{"compound": "triclinic Ca3Cu8Ga3", "space_group": "#2", "system": "neutral antisite Cu on the Ga sublattice (4-fold site), supercell size: 28 atoms", "method": "PBEsol", "average DOS within approximately ±0.4 eV of the Fermi level [states/eV per atom]": 0.410}
{"compound": "tetragonal Ba2SrPd4Sn3", "space_group": "#115", "system": "neutral Pd vacancy (site 2 of 3), supercell size: 30 atoms", "method": "r2SCAN+D3(BJ)-ATM", "average DOS within approximately ±0.4 eV of the Fermi level [states/eV per atom]": 0.584}
{"compound": "LaNiO2", "space_group": "P4/mmm", "system": "Mg substituting for Ni, 1 in 8", "method": "HSE06", "average DOS within approximately ±0.4 eV of the Fermi level [states/eV per atom]": 0.068, "spin polarisation in the vicinity of the Fermi level [%]": 12.67, "M_tot per cell [μ_B]": 1.048, "largest atomic spin magnetic moment [μ_B]": 1.090}
{"compound": "triclinic Hf2TiMo3N6", "space_group": "#1", "method": "r²SCAN", "average DOS within approximately ±0.4 eV of the Fermi level [states/eV per atom]": 0.294}
{"compound": "Au5Ag4In2", "space_group": "Pbam", "system": "neutral Au vacancy (next to 8 Ag and 4 Au), 44-atom cell", "method": "EV93", "average DOS within approximately ±0.4 eV of the Fermi level [states/eV per atom]": 0.290}
{"compound": "tetragonal CoGa5", "space_group": "#140", "system": "neutral B interstitial, supercell size: 24 atoms", "method": "r²SCAN", "average DOS within approximately ±0.4 eV of the Fermi level [states/eV per atom]": 0.215}
{"compound": "tetragonal TaMo2B2", "space_group": "#127", "method": "HSE06", "average DOS within approximately ±0.4 eV of the Fermi level [states/eV per atom]": 0.363}
{"compound": "trigonal Mg2Ga", "space_group": "#159", "system": "substitutional Cd impurity at the Ga site (site 1 of 2), substituted fraction x = 1/18", "method": "AM05", "average DOS within approximately ±0.4 eV of the Fermi level [states/eV per atom]": 0.342}
{"compound": "YAu2Al4Si", "space_group": "P4/nmm", "system": "Cu substituting for Au (5-fold site), 1 in 8", "method": "vdW-DF-cx", "average DOS within approximately ±0.4 eV of the Fermi level [states/eV per atom]": 0.227}
{"compound": "Ca2Rh3Zn", "space_group": "R-3m", "system": "Li substituting for Zn, 1 in 4", "method": "LDA", "average DOS within approximately ±0.4 eV of the Fermi level [states/eV per atom]": 0.923}
{"compound": "YCu4Ga8", "space_group": "C2/m", "method": "PBEsol", "average DOS within approximately ±0.4 eV of the Fermi level [states/eV per atom]": 0.286}
{"compound": "CrPd3Au2", "space_group": "P2/m", "system": "Ag substituting for Pd (next to 6 Au, 2 Cr and 4 Pd), 1 in 12", "method": "r²SCAN", "average DOS within approximately ±0.4 eV of the Fermi level [states/eV per atom]": 0.734, "M_tot per cell [μ_B]": 0.000, "largest atomic spin magnetic moment [μ_B]": 3.702}
{"compound": "Sr2IrRh4Sb3", "space_group": "P-4m2", "system": "neutral Sb vacancy (5-fold site), 30-atom cell", "method": "r2SCAN+SOC", "average DOS within approximately ±0.4 eV of the Fermi level [states/eV per atom]": 0.637}
{"compound": "rhombohedral Na2AgPbCl6", "space_group": "#146", "method": "MS-PBEl", "average DOS within approximately ±0.4 eV of the Fermi level [states/eV per atom]": 0.273}
{"compound": "hexagonal Zr3AlN2", "space_group": "#194", "system": "substitutional Sn impurity at the Zr site (6-fold site), substituted fraction x = 1/24", "method": "HSE06", "remark": "doubtful: the cell's symmetry or starting geometry may have kept it from a lower structure", "average DOS within approximately ±0.4 eV of the Fermi level [states/eV per atom]": 0.360}
{"compound": "rhombohedral Hf2Ta2C3", "space_group": "#160", "system": "neutral antisite Ta on the Hf sublattice (3-fold site), supercell size: 28 atoms", "method": "r2SCAN+SOC", "remark": "doubtful: the average over energy may be far from the value at the Fermi level itself, and can even change the other way", "average DOS within approximately ±0.4 eV of the Fermi level [states/eV per atom]": 0.371}
{"compound": "monoclinic ZnCo5Al3Si6", "space_group": "#12", "system": "intermediate defect pair", "method": "PBEsol", "average DOS within approximately ±0.4 eV of the Fermi level [states/eV per atom]": 0.254}
{"compound": "orthorhombic Ca2Pd2Cu", "space_group": "#71", "method": "PBEsol", "average DOS within approximately ±0.4 eV of the Fermi level [states/eV per atom]": 0.367}
{"compound": "La4PdNi", "space_group": "P4/mcc", "method": "HSE03", "average DOS within approximately ±0.4 eV of the Fermi level [states/eV per atom]": 0.974}
{"compound": "tetragonal ZrNi4P2", "space_group": "#136", "method": "LDA", "average DOS within approximately ±0.4 eV of the Fermi level [states/eV per atom]": 0.710}
{"compound": "TiCu2Ni3", "space_group": "Imm2", "method": "OFR2", "average DOS within approximately ±0.4 eV of the Fermi level [states/eV per atom]": 0.735, "ΔE_mix vs. F-43m TiCu5 and F-43m TiNi5 [meV atom⁻¹]": 5.115}
{"compound": "RhPd3", "space_group": "Pm-3m", "system": "neutral Rh-on-Pd antisite, 32-atom cell", "method": "BEEF-vdW", "average DOS within approximately ±0.4 eV of the Fermi level [states/eV per atom]": 1.805}
{"compound": "monoclinic Ta3Nb2W5", "space_group": "#10", "system": "neutral Nb vacancy, supercell size: 40 atoms", "method": "r²SCAN", "average DOS within approximately ±0.4 eV of the Fermi level [states/eV per atom]": 0.755}
{"compound": "hexagonal Mg3Ag3Sn", "space_group": "#176", "method": "r²SCAN", "average DOS within approximately ±0.4 eV of the Fermi level [states/eV per atom]": 0.262}
{"compound": "orthorhombic CaCu2As2", "space_group": "#67", "system": "substitutional Zn impurity at the Cu site (5-fold site), substituted fraction x = 1/12", "method": "r²SCAN", "average DOS within approximately ±0.4 eV of the Fermi level [states/eV per atom]": 0.263}
{"compound": "Co5Al6", "space_group": "C2/m", "system": "Ni substituting for Co (14-fold site), 1 in 15", "method": "HSE06", "average DOS within approximately ±0.4 eV of the Fermi level [states/eV per atom]": 0.262}
{"compound": "MnFeRh4Al2", "space_group": "P4/mmm", "system": "Mg substituting for Mn, 1 in 4", "method": "r2SCAN+rVV10", "average DOS within approximately ±0.4 eV of the Fermi level [states/eV per atom]": 0.200, "spin polarisation in the vicinity of the Fermi level [%]": 39.28, "M_tot per cell [μ_B]": 31.36, "largest atomic spin magnetic moment [μ_B]": 3.908}
{"compound": "tetragonal ScRhCu2", "space_group": "#123", "system": "neutral antisite Rh on the Cu sublattice, supercell size: 32 atoms", "method": "optB88-vdW", "average DOS within approximately ±0.4 eV of the Fermi level [states/eV per atom]": 0.183}
{"compound": "trigonal Nb2TiSiC4", "space_group": "#156", "system": "neutral Nb vacancy (site 1 of 2), supercell size: 32 atoms", "method": "AM05", "average DOS within approximately ±0.4 eV of the Fermi level [states/eV per atom]": 0.339}
{"compound": "tetragonal La2Ni3P4", "space_group": "#115", "method": "mBEEF", "average DOS within approximately ±0.4 eV of the Fermi level [states/eV per atom]": 0.388}
{"compound": "monoclinic Pt7Ag5", "space_group": "#10", "method": "TM", "average DOS within approximately ±0.4 eV of the Fermi level [states/eV per atom]": 0.845}
{"compound": "hexagonal CaZnGe", "space_group": "#187", "system": "neutral Ca vacancy (site 1 of 2), supercell size: 36 atoms", "method": "PBEsol", "remark": "doubtful: the average over energy may be far from the value at the Fermi level itself, and can even change the other way", "average DOS within approximately ±0.4 eV of the Fermi level [states/eV per atom]": 0.328}